- transition state of the gas-phase insertion TaH3Cp2 + GeH2 → TaH2(GeH3)Cp2, singlet pathway: ωB97X-D3(BJ) absolute frequency of the imaginary mode 126 1/cm, net charge of the first reactant fragment from Hirshfeld population analysis 0.31 e
- sodium-substituted bulk ZnO in the graphite-like hexagonal phase (sheets held planar, 4.17% of cations substituted, compensated by removing 2.08% of the oxygen), stress-free, Zn46Na2O47 SQS supercell, one configuration: DFT-r2SCAN (remark: not checked against measurements) energy difference from the wurtzite phase, E − E_wurtzite 94.0 meV per formula unit
- α-cristobalite SiO2(101) with a single-silanol density of 4.9 nm⁻², band of the bend of OH bonded to Si (mixed with the Si-O stretch of OH bonded to Si; bend of OH bonded to Hf and Si; the higher in wavenumber of 2 such; one mode per cell) at the reacting site after the step Hf-O-H* + AlMe3 → Hf-O-AlMe2* + CH4 (earlier: HfCl4 binds at O-H and loses Cl as HCl, then H2O replaces the grafted group's Cl with OH, releasing HCl (three times)), lateral cell size 1.6 nm²: DFT-PBEsol (remark: such values missed their lab check in r2SCAN+rVV10; the product may have lower forms) harm. freq. 1069 1/cm
- amorphous Al2O3 on the (-201) surface of β-Ga2O3, O atom (bonded to 2 Al at 1.82 to 1.90 Å and 2 Ga at 2.17 to 2.20 Å; 5.0 Å from the defect's centre; 1.2 Å into the amorphous Al2O3 from the interface) at interstitial H (charge +1; 0.5 Å into the amorphous Al2O3 from the interface) in a stack: DFT-HSE06 (remark: one small model of the interface; the glass has partly ordered) IAO-derived net atomic charge q(O) in the ground state -0.82 e
- 3C-SiC (F-43m), Ga(Si), 3C polytype, charge 0, spin 1/2, about C3v symmetry, nucleus: Si with 4 C at 1.88 to 1.89 Å, 3.47 Å from the atom with the most spin, mean of 3 alike: DFT-HSE06 site spin magnetisation (Voronoi-cell integration) -0.001 electrons, net s-electron spin within the atom's projector augmented-wave sphere -0.001 electrons, p-orbital spin population in the atom's PAW sphere -0.002 electrons, N_d↑ − N_d↓ in the atom's PAW sphere 0.002 electrons
- etch reaction of GeH(OH)2-GeH3 with NH4⁺/HF2⁻ (germanium cluster model, Ge-Ge bond breaking, aqueous), explicit solvation by 3 extra waters, 1 molar etchant in preassociated form, associative channel: ωB97M-V/C-PCM//B3LYP-D4 (remark: this method missed its lab check; the change with temperature is unreliable; ωB97M-V's barriers for Ge and SiGe are far above those from measured etch rates) log10 of the per-bond transition state theory rate in s⁻¹ at 80 °C with 1 M preformed etchant complex -8.0
- uncovered (110) face of molybdenum, band of the C-C stretch of CH bonded to two C and Mo (mixed with the bend of CH bonded to two C and two Mo; C-C stretch of CH bonded to two C and two Mo; the 2nd highest in wavenumber of 3 such; one mode per cell) at the reacting site after the step C5H5* → C5H4* + H* (earlier: Cp is adsorbed alone), lateral cell size 1.1 nm²: DFT-PBEsol (remark: the product may have lower forms) average length of the stretching bonds 1.439 angstrom
- Nd/Ta co-substituted anatase TiO2 with 1 Nd and 1 Ta on the Ti sublattice per 16 f.u., space group P1, fully optimized lattice, most stable atomic arrangement found: r2SCAN+rVV10 (remark: not checked against measurements; 4f levels left out) O character of the VBM 0.96, Ti weight at the conduction band minimum (CBM) 0.95
- zinc-blende SiGe, H(i)–Ga(Si), an ordered alloy, charge -1, spin 1/2, about Cs symmetry, nucleus: Ge with 1 H at 1.72 Å, 2 Si at 2.36 Å and 1 Ga at 2.40 Å, 3.29 Å from the atom with the most spin: DD-PBE0 on HSE06 geometries (remark: this charge is never the stable one; probably depends on the cell's size; the isotropic part lacks core polarization) isotropic ⁷³Ge hyperfine constant -21.8 MHz, anisotropic ⁷³Ge hyperfine coupling constant b (A∥ = a + 2b) -7.48 MHz
- monoclinic HfO2 (P2_1/c), V(O)–Sr(Hf), charge +1, spin 1/2, on the O site with 3 Hf at a mean 2.08 Å, about C1 symmetry, nucleus: Hf with 7 O at 2.05 to 2.19 Å, 2.06 Å from the atom with the most spin: PBEsol on HSE06 geometries (remark: this charge is never the stable one; the isotropic part lacks core polarization) isotropic hyperfine coupling constant of ¹⁷⁷Hf -19.1 MHz, axial part (A∥ − A_iso)/2 of the ¹⁷⁷Hf hyperfine tensor 0.30 MHz
- atomic S on the stepped Ru(10-15) surface, 1.0 S atoms/nm², most stable site: rev-vdW-DF2 height h of S above the top atoms of the bare surface 0.45 angstrom, d_min(S–Ru) 2.40 angstrom, net charge on sulfur (Bader partitioning) -0.51 e
- a free-standing (110) film of 8 cation layers cut from monoclinic (P21/c) Hf0.5Zr0.5O2, Hf and Zr in alternate planes, with 1 × (3 O replaced by 2 N) on each face per 38 Å² cell: r2SCAN+rVV10 (remark: not checked against measurements) surface energy per unit area (mean of both faces, relative to the crystal and free NH3 and H2O at 0 K) 3.9 J/m2, relative energy ΔE with the bulk m-phase (P21/c) and isolated NH3 and H2O at 0 K as reference states 1171.6 meV per cation, bulk energy of the parent phase with respect to monoclinic P21/c bulk 0.4 meV per cation, formation energy from the clean slab per 2 N substituted for 3 O (NH3 consumed, H2O released, negative if exothermic) 5.068 eV, magnitude of the vacuum potential step across the slab 0.31 eV, IP − IP_bare (each from the bulk valence band edge and averaged over both faces) -0.16 eV